When P2O5 (space group C2/c) is calculated with an optimally tuned hybrid, the calculated electronic band gap is 8.6 eV. In experiments on P2O5 (amorphous), the optical gap is 8.6 eV (UV absorption edge).
We ran hybrid DFT (HSE06) on rhombohedral K₄CaI₆ (space group R-3c) and found that its calculated electronic band gap is 4.8 eV.
When monoclinic Cu₂In₂Se₃S (space group C2) is calculated with hybrid DFT (HSE06), the calculated electronic band gap is 0.9 eV. Measurements on CuInS0.5Se1.5 (alloy, I-42d) find a band gap of 1.0 eV (film, spray pyrolysis).
When orthorhombic MgTiSb₂O₈ (space group Cmm2) is calculated with DFT (r2SCAN), the calculated electronic band gap is 2.2 eV.
We ran DFT (r2SCAN) on TiV2Pt (space group P42/mmc) and found that its calculated electronic band gap is 0.0 eV.
We ran hybrid DFT (HSE06) on BaPdP2O7 (space group C2/c) and found that its calculated electronic band gap is 3.8 eV.
When V2WO6 (space group P42/mnm) is calculated with DFT (r2SCAN), the calculated electronic band gap is 0.2 eV.
When triclinic CeHf₇O₁₆ (space group P-1) is calculated with hybrid DFT (HSE06), the calculated electronic band gap is 4.0 eV.